* WMo (space group R3̄m): WC (remark: doubtful: it includes the strain energy of another functional's geometry) relative total energy (Cmm2 phase taken as zero) 406.8 meV atom⁻¹